When Sc6WTe2 (P-62m) is calculated with r2SCAN, the ε_2^inter(3 eV) is 11 and the ε_2^inter(5 eV) is 8.3.